crystal  symmetry  functional  bulk modulus [GPa]
trigonal Pb5MgSe3Te3  #156  GFN1-xTB (tight binding)  78